Relaxed structures from a DFT study of Sb on Al's site at the Al core of the 90° Shockley partial in AlSb (F-43m)

They can include metastable forms and reference structures, such as a clean host or a free molecule. Learned potentials proposed many of the starting structures, and made any amorphous part.

The defect in the dipole's cell (Al287Sb289), relaxed in r2SCAN:
576
Lattice="21.3824 -21.4636 0.0156 23.9224 21.4636 -0.0279 0 0 17.4789" pbc="T T T"
Sb 22.252 -18.335 0.033
Al 24.742 -17.426 0.03
Sb 24.635 -14.75 0.019
Sb 17.073 -14.746 0.021
Al 19.598 -13.852 0.023
Al 27.117 -13.806 0.008
Sb 11.96 -11.182 0.024
Sb 19.564 -11.168 0.016
Sb 27.093 -11.146 0.005
Al 22.09 -10.277 0.013
Sb 22.129 -7.597 0.012
Sb 29.627 -7.609 -0.002
Al 9.371 -6.686 0.016
Al 17.094 -6.704 0.007
Al 24.655 -6.695 0.006
Al 32.142 -6.744 0.012
Sb 32.202 -4.075 0.006
Sb 9.27 -3.995 0.021
Sb 17.231 -4.022 -0.002
Sb 24.789 -4.017 0.004
Al 4.17 -3.127 0.028
Al 19.802 -3.128 0.008
Sb 20.174 -0.464 0.004
Al 22.711 0.467 0.002
Sb 8.286 3.144 0
Sb 23.04 3.133 0.003
Sb 38.596 3.082 0.021
Al 33.325 3.938 0.038
Al 25.587 4.038 0.002
Al 41.113 4.034 0.007
Al 18.163 4.102 0.003
Sb 33.334 6.646 0.012
Sb 25.698 6.715 0.003
Sb 18.206 6.754 -0.002
Al 20.716 7.632 -0.001
Al 28.241 7.593 0.008
Al 35.878 7.565 0
Sb 20.725 10.297 0.002
Sb 28.27 10.278 0.004
Al 15.729 11.129 0.009
Al 23.235 11.19 0
Al 30.805 11.165 0.008
Sb 15.701 13.778 0.037
Sb 23.187 13.863 0
Sb 30.771 13.857 -0.001
Al 18.188 14.691 -0.013
Al 25.699 14.755 -0.001
Sb 25.582 17.431 -0.003
Al 20.554 18.319 -0.009
Al 34.732 -3.287 0.143
Sb 3.804 -0.458 0.121
Al 1.257 0.459 0.064
Al 8.606 0.47 0.095
Al 15.33 0.724 0.279
Sb 35.283 -0.676 0.598
Sb 12.767 0.692 1.461
Sb 13.325 -3.907 2.03
Sb 37.867 -0.656 1.974
Al 13.255 -6.63 2.124
Sb 31.339 -0.49 2.115
Al 26.519 0.459 2.136
Sb 11.95 3.357 2.069
Al 9.463 7.649 2.124
Sb 18.489 -18.323 2.214
Al 20.997 -17.419 2.217
Sb 20.873 -14.745 2.205
Sb 28.358 -14.709 2.181
Al 15.755 -13.895 2.206
Al 23.381 -13.85 2.202
Sb 15.751 -11.187 2.195
Sb 23.345 -11.175 2.195
Sb 30.829 -11.169 2.169
Al 18.291 -10.285 2.203
Al 25.852 -10.267 2.194
Al 33.347 -10.344 2.181
Al 10.696 -10.25 2.212
Sb 33.334 -7.703 2.185
Sb 18.336 -7.592 2.207
Sb 25.885 -7.597 2.189
Sb 10.701 -7.529 2.202
Al 20.881 -6.703 2.198
Al 28.4 -6.708 2.18
Sb 5.487 -4.005 2.22
Sb 21.02 -4.021 2.203
Sb 28.507 -4.034 2.178
Al 38.265 -3.295 2.185
Al 31.026 -3.164 2.192
Al 8.005 -3.054 2.246
Al 15.974 -3.105 2.165
Al 23.571 -3.108 2.188
Sb 23.937 -0.443 2.179
Al 19.067 0.466 2.216
Al 42.8 0.473 2.192
Sb 4.603 3.12 2.2
Sb 19.309 3.135 2.194
Sb 26.855 3.126 2.174
Al 37.187 3.885 2.192
Al 21.83 4.045 2.192
Al 29.445 3.976 2.185
Al 7.048 4.102 2.163
Al 14.461 4.21 2.179
Sb 37.139 6.61 2.183
Sb 21.933 6.719 2.189
Sb 29.517 6.673 2.183
Sb 14.465 6.836 2.185
Al 16.991 7.634 2.191
Al 24.455 7.618 2.189
Al 32.071 7.554 2.212
Sb 16.981 10.281 2.198
Sb 24.486 10.296 2.189
Sb 32.093 10.265 2.193
Al 19.479 11.181 2.191
Al 27.011 11.188 2.189
Sb 19.426 13.844 2.193
Sb 26.977 13.871 2.189
Al 21.921 14.748 2.187
Al 29.502 14.773 2.191
Sb 21.797 17.418 2.184
Al 24.285 18.329 2.18
Sb 23.941 21.002 2.197
Al 35.84 -6.874 2.262
Sb 35.815 -4.239 2.344
Sb 16.558 -0.473 2.279
Al 5.09 0.464 2.284
Sb 34.541 3.046 2.268
Sb 7.698 -0.378 2.434
Al 33.825 0.448 2.482
Sb 12.857 -0.458 4.135
Sb 14.508 -7.525 4.345
Al 12.119 -3.088 4.268
Sb 41.493 -0.458 4.311
Al 38.895 0.437 4.312
Sb 15.581 3.149 4.34
Sb 10.729 6.785 4.288
Sb 22.251 -18.334 4.402
Al 24.744 -17.427 4.402
Sb 17.066 -14.762 4.387
Sb 24.626 -14.757 4.388
Al 19.592 -13.864 4.388
Al 27.118 -13.85 4.384
Sb 11.962 -11.191 4.391
Sb 19.565 -11.181 4.382
Sb 27.077 -11.187 4.376
Al 22.089 -10.286 4.379
Al 29.579 -10.309 4.36
Al 14.487 -10.242 4.37
Sb 29.578 -7.658 4.366
Sb 22.132 -7.607 4.376
Al 32.096 -6.854 4.368
Al 17.072 -6.669 4.387
Al 24.653 -6.697 4.372
Al 9.444 -6.573 4.396
Sb 32.111 -4.221 4.362
Sb 39.463 -4.084 4.42
Sb 17.175 -3.974 4.401
Sb 24.788 -4.023 4.368
Sb 9.453 -3.831 4.401
Al 4.137 -3.135 4.396
Al 19.771 -3.108 4.383
Al 27.316 -3.116 4.365
Sb 3.766 -0.463 4.403
Sb 27.654 -0.452 4.359
Al 30.213 0.402 4.356
Al 1.23 0.458 4.395
Al 15.367 0.479 4.447
Al 22.718 0.463 4.385
Sb 23.055 3.13 4.37
Sb 30.688 3.07 4.394
Sb 38.558 3.105 4.369
Sb 8.217 3.251 4.376
Al 18.096 4.04 4.378
Al 25.604 4.031 4.363
Al 41.097 4.017 4.361
Al 10.687 4.138 4.37
Sb 33.328 6.639 4.419
Sb 18.183 6.707 4.379
Sb 25.714 6.714 4.366
Al 20.693 7.609 4.376
Al 28.258 7.6 4.366
Al 35.877 7.554 4.376
Al 13.224 7.659 4.377
Sb 13.211 10.297 4.368
Sb 20.712 10.28 4.378
Sb 28.296 10.294 4.367
Al 15.733 11.122 4.394
Al 23.221 11.181 4.375
Al 30.833 11.204 4.375
Sb 15.707 13.761 4.425
Sb 23.172 13.855 4.376
Sb 30.833 13.915 4.368
Al 18.176 14.715 4.388
Al 25.682 14.748 4.371
Sb 25.556 17.423 4.369
Al 20.533 18.338 4.362
Al 34.561 -3.288 4.5
Sb 20.15 -0.444 4.451
Al 33.303 3.931 4.467
Al 8.804 0.666 4.703
Sb 34.143 -0.674 4.848
Al 11.138 0.696 5.83
Sb 30.831 -11.183 6.538
Al 13.253 -6.615 6.548
Sb 13.314 -3.891 6.547
Sb 31.49 -0.644 6.46
Al 26.461 0.471 6.544
Al 42.717 0.451 6.539
Sb 11.934 3.179 6.476
Al 14.423 4.071 6.54
Sb 14.448 6.728 6.54
Al 9.477 7.628 6.501
Sb 26.968 13.851 6.549
Al 29.489 14.748 6.549
Sb 23.921 21.016 6.55
Sb 18.455 -18.335 6.582
Al 20.971 -17.437 6.583
Sb 20.857 -14.759 6.578
Sb 28.361 -14.715 6.578
Al 23.369 -13.864 6.575
Al 15.797 -13.848 6.572
Sb 15.771 -11.155 6.552
Sb 23.33 -11.188 6.568
Al 10.697 -10.255 6.577
Al 18.307 -10.273 6.564
Al 25.837 -10.283 6.559
Al 33.339 -10.321 6.567
Sb 33.323 -7.683 6.571
Sb 18.348 -7.59 6.557
Sb 25.863 -7.614 6.559
Sb 10.705 -7.535 6.576
Al 35.827 -6.83 6.612
Al 20.889 -6.704 6.559
Al 28.376 -6.736 6.553
Sb 28.463 -4.071 6.556
Sb 5.463 -4.038 6.565
Sb 21.025 -4.028 6.554
Al 30.988 -3.263 6.555
Al 38.191 -3.171 6.591
Al 7.968 -3.072 6.578
Al 23.572 -3.116 6.553
Al 15.933 -3.044 6.605
Sb 23.928 -0.453 6.558
Sb 37.928 -0.494 6.579
Al 4.89 0.453 6.618
Al 18.858 0.464 6.629
Sb 4.593 3.127 6.575
Sb 19.29 3.119 6.564
Sb 26.835 3.135 6.556
Sb 34.747 3.088 6.626
Al 21.818 4.025 6.553
Al 29.412 4.006 6.56
Al 37.279 4.008 6.589
Al 7.051 4.094 6.595
Sb 21.931 6.703 6.555
Sb 29.505 6.695 6.559
Sb 37.196 6.698 6.562
Al 16.957 7.605 6.566
Al 24.455 7.602 6.551
Al 32.058 7.572 6.59
Sb 16.969 10.261 6.581
Sb 24.484 10.281 6.553
Sb 32.089 10.277 6.567
Al 19.466 11.174 6.565
Al 27.008 11.17 6.552
Sb 19.419 13.841 6.575
Al 21.91 14.762 6.557
Sb 21.787 17.437 6.557
Al 24.278 18.342 6.553
Sb 35.778 -4.192 6.657
Sb 7.381 -0.448 6.665
Sb 16.243 -0.371 6.796
Al 35.462 0.488 6.784
Sb 11.146 -0.443 8.311
Al 11.786 -3.046 8.633
Al 30.293 0.4 8.647
Sb 27.072 -11.172 8.746
Al 14.493 -10.273 8.741
Al 29.581 -10.311 8.726
Sb 29.576 -7.661 8.737
Sb 14.536 -7.572 8.712
Al 17.091 -6.697 8.744
Al 24.645 -6.699 8.747
Sb 17.225 -4.017 8.741
Sb 24.773 -4.022 8.746
Al 19.795 -3.127 8.743
Al 27.3 -3.109 8.737
Sb 20.175 -0.466 8.742
Sb 27.692 -0.45 8.704
Al 22.705 0.464 8.727
Sb 8.308 3.126 8.735
Sb 23.042 3.128 8.741
Sb 30.698 3.071 8.721
Sb 15.656 3.271 8.743
Al 25.588 4.033 8.74
Al 10.742 4.125 8.66
Al 18.148 4.101 8.748
Sb 25.7 6.711 8.741
Sb 10.719 6.771 8.683
Sb 18.214 6.752 8.747
Al 13.224 7.625 8.721
Al 20.717 7.634 8.74
Al 28.242 7.589 8.745
Sb 13.217 10.269 8.722
Sb 20.729 10.298 8.744
Sb 28.271 10.274 8.742
Al 23.236 11.195 8.737
Sb 23.187 13.868 8.736
Sb 30.771 13.851 8.741
Al 25.697 14.759 8.734
Sb 25.581 17.434 8.729
Al 20.516 18.338 8.744
Sb 22.242 -18.341 8.769
Al 24.732 -17.436 8.771
Sb 17.067 -14.751 8.763
Sb 24.626 -14.763 8.758
Al 19.591 -13.855 8.764
Al 27.11 -13.827 8.753
Sb 11.958 -11.189 8.767
Sb 19.56 -11.171 8.756
Al 22.085 -10.28 8.753
Sb 22.121 -7.601 8.752
Al 32.084 -6.831 8.76
Al 9.367 -6.683 8.763
Sb 32.118 -4.202 8.758
Sb 39.429 -4.055 8.783
Sb 9.274 -4 8.767
Al 34.577 -3.257 8.831
Al 4.168 -3.124 8.763
Sb 34.196 -0.658 8.753
Sb 3.792 -0.456 8.846
Sb 41.565 -0.456 8.761
Al 8.655 0.441 8.811
Al 1.237 0.453 8.779
Sb 38.579 3.077 8.767
Al 33.321 3.884 8.795
Al 41.091 4.026 8.751
Sb 33.336 6.608 8.761
Al 35.873 7.556 8.75
Al 15.719 11.153 8.76
Al 30.805 11.161 8.754
Sb 15.68 13.807 8.793
Al 18.157 14.745 8.752
Al 38.992 0.391 8.869
Al 15.103 0.689 9.067
Al 12.735 0.676 10.135
Sb 13.322 -3.899 10.76
Sb 11.949 3.179 10.807
Sb 20.871 -14.748 10.944
Sb 28.368 -14.723 10.919
Al 15.752 -13.895 10.947
Al 23.379 -13.855 10.941
Sb 15.749 -11.187 10.935
Sb 23.339 -11.181 10.935
Sb 30.832 -11.172 10.908
Al 18.287 -10.283 10.942
Al 25.845 -10.276 10.934
Al 33.354 -10.346 10.924
Sb 33.342 -7.71 10.925
Sb 18.329 -7.591 10.946
Sb 25.87 -7.607 10.931
Sb 10.706 -7.529 10.942
Al 20.873 -6.704 10.938
Al 28.383 -6.724 10.921
Al 13.256 -6.61 10.861
Sb 28.479 -4.053 10.919
Sb 21.006 -4.022 10.944
Al 30.991 -3.174 10.919
Al 15.965 -3.07 10.902
Al 23.553 -3.112 10.93
Sb 31.322 -0.507 10.906
Sb 37.579 -0.472 10.949
Sb 23.882 -0.444 10.929
Al 26.44 0.466 10.88
Al 42.813 0.467 10.916
Sb 4.606 3.116 10.935
Sb 19.312 3.125 10.929
Sb 26.842 3.127 10.92
Al 21.825 4.038 10.929
Al 29.435 3.984 10.917
Al 7.06 4.082 10.891
Al 14.39 4.171 10.887
Sb 37.14 6.603 10.93
Sb 21.936 6.711 10.925
Sb 29.513 6.678 10.925
Sb 14.462 6.806 10.923
Al 9.473 7.647 10.865
Al 16.974 7.632 10.928
Al 24.455 7.617 10.925
Sb 16.977 10.283 10.936
Sb 24.488 10.295 10.924
Sb 32.096 10.252 10.935
Al 19.473 11.186 10.926
Al 27.011 11.19 10.924
Sb 19.424 13.849 10.925
Sb 26.979 13.873 10.922
Al 21.918 14.753 10.921
Al 29.503 14.777 10.926
Sb 21.799 17.421 10.913
Al 24.286 18.329 10.912
Sb 23.955 21.001 10.924
Sb 18.486 -18.327 10.951
Al 20.989 -17.424 10.953
Al 10.695 -10.249 10.953
Al 35.811 -6.757 10.988
Sb 35.784 -4.101 11.039
Sb 5.491 -4.001 10.953
Al 8.012 -3.05 10.986
Al 38.217 -3.052 10.961
Sb 16.558 -0.45 10.989
Al 5.103 0.462 11.005
Al 19.052 0.454 10.956
Sb 34.577 2.971 11.009
Al 37.201 3.875 10.95
Al 32.076 7.535 10.953
Sb 7.71 -0.374 11.157
Al 33.941 0.332 11.17
Sb 12.78 -0.414 12.66
Al 39.068 0.415 12.935
Al 12.148 -3.012 12.996
Al 30.088 0.438 13.022
Sb 15.568 3.124 13.045
Al 10.735 4.136 13.003
Sb 10.729 6.785 13.036
Sb 22.254 -18.335 13.137
Al 24.747 -17.43 13.135
Sb 17.077 -14.751 13.125
Sb 24.629 -14.76 13.126
Al 19.599 -13.856 13.127
Al 27.123 -13.857 13.114
Sb 11.959 -11.196 13.131
Sb 19.566 -11.176 13.121
Sb 27.077 -11.195 13.114
Al 22.09 -10.284 13.12
Al 29.58 -10.318 13.096
Al 14.484 -10.243 13.109
Sb 29.575 -7.67 13.104
Sb 22.127 -7.607 13.117
Sb 14.504 -7.527 13.081
Al 32.095 -6.881 13.102
Al 17.067 -6.667 13.127
Al 24.647 -6.701 13.114
Al 9.448 -6.56 13.129
Sb 32.091 -4.254 13.081
Sb 39.47 -4.059 13.105
Sb 17.166 -3.973 13.134
Sb 24.772 -4.027 13.111
Sb 9.477 -3.821 13.133
Al 4.143 -3.135 13.126
Al 19.76 -3.11 13.126
Al 27.297 -3.129 13.101
Sb 3.794 -0.462 13.133
Sb 27.574 -0.459 13.093
Sb 41.626 -0.452 13.096
Al 15.27 0.447 13.123
Al 1.26 0.462 13.117
Al 22.698 0.466 13.143
Sb 23.048 3.131 13.113
Sb 30.675 3.074 13.127
Sb 38.597 3.085 13.114
Sb 8.249 3.259 13.11
Al 18.074 4.026 13.099
Al 25.594 4.038 13.102
Al 41.106 4.031 13.101
Sb 18.18 6.695 13.107
Sb 25.711 6.72 13.106
Al 35.875 7.547 13.114
Al 20.689 7.6 13.106
Al 28.253 7.61 13.102
Al 13.222 7.662 13.1
Sb 13.217 10.301 13.111
Sb 20.715 10.27 13.105
Sb 28.295 10.302 13.105
Al 15.728 11.156 13.117
Al 23.222 11.178 13.108
Al 30.833 11.21 13.108
Sb 15.7 13.805 13.128
Sb 23.178 13.851 13.105
Sb 30.837 13.92 13.103
Al 18.178 14.742 13.108
Al 25.686 14.747 13.105
Sb 25.564 17.421 13.1
Al 20.551 18.34 13.099
Sb 20.142 -0.447 13.195
Al 33.321 3.875 13.191
Sb 33.334 6.6 13.158
Al 34.525 -3.303 13.259
Al 8.804 0.666 13.439
Sb 34.082 -0.681 13.748
Al 11.196 0.693 14.463
Sb 31.431 -0.656 15.037
Sb 38.013 -0.48 15.196
Sb 11.929 3.176 15.17
Al 14.412 4.073 15.219
Al 9.479 7.638 15.23
Sb 18.475 -18.328 15.321
Al 20.986 -17.429 15.323
Sb 20.867 -14.751 15.316
Sb 28.364 -14.709 15.317
Al 23.377 -13.859 15.312
Al 15.798 -13.848 15.307
Sb 15.77 -11.155 15.291
Sb 23.336 -11.183 15.307
Sb 30.836 -11.172 15.282
Al 10.696 -10.254 15.312
Al 18.306 -10.274 15.304
Al 25.844 -10.281 15.296
Al 33.345 -10.311 15.307
Sb 33.341 -7.668 15.312
Sb 18.346 -7.59 15.296
Sb 25.868 -7.613 15.298
Sb 10.704 -7.535 15.309
Al 35.85 -6.828 15.343
Al 20.887 -6.705 15.301
Al 28.384 -6.744 15.291
Al 13.251 -6.62 15.285
Sb 28.464 -4.081 15.289
Sb 5.461 -4.037 15.304
Sb 21.022 -4.029 15.295
Sb 13.308 -3.902 15.268
Al 30.985 -3.278 15.257
Al 38.244 -3.163 15.289
Al 7.97 -3.083 15.293
Al 15.922 -3.07 15.345
Al 23.568 -3.116 15.298
Sb 23.92 -0.451 15.312
Al 26.446 0.481 15.291
Al 42.844 0.472 15.271
Sb 4.597 3.128 15.312
Sb 19.279 3.12 15.292
Sb 26.828 3.143 15.294
Al 21.813 4.028 15.293
Al 29.401 4.023 15.281
Al 37.303 3.998 15.307
Al 7.055 4.099 15.308
Sb 14.448 6.729 15.268
Sb 21.927 6.705 15.293
Sb 29.5 6.707 15.295
Sb 37.198 6.69 15.298
Al 16.956 7.606 15.285
Al 24.452 7.605 15.291
Al 32.057 7.574 15.31
Sb 16.969 10.264 15.297
Sb 24.482 10.283 15.292
Sb 32.088 10.279 15.298
Al 19.472 11.162 15.288
Al 27.007 11.173 15.291
Sb 19.434 13.825 15.279
Sb 26.967 13.853 15.289
Al 29.49 14.749 15.283
Al 21.923 14.75 15.291
Sb 21.812 17.423 15.284
Al 24.299 18.336 15.29
Sb 24.008 21.016 15.295
Sb 35.825 -4.185 15.383
Sb 7.392 -0.453 15.408
Al 4.893 0.453 15.365
Al 18.859 0.465 15.365
Sb 34.763 3.063 15.393
Sb 16.23 -0.389 15.467
Al 35.551 0.475 15.638
Sb 11.085 -0.478 16.986
Al 30.366 0.443 17.333
Al 10.711 4.132 17.313
Sb 14.537 -7.572 17.45
Al 11.808 -3.1 17.375
Sb 27.763 -0.45 17.4
Al 39.159 0.431 17.391
Sb 30.71 3.105 17.438
Sb 10.718 6.776 17.423
Al 13.226 7.625 17.447
Al 14.496 -10.273 17.481
Al 29.604 -10.272 17.465
Sb 39.482 -4.116 17.457
Al 27.323 -3.109 17.471
Sb 41.676 -0.464 17.464
Sb 15.633 3.318 17.465
Sb 13.217 10.268 17.461
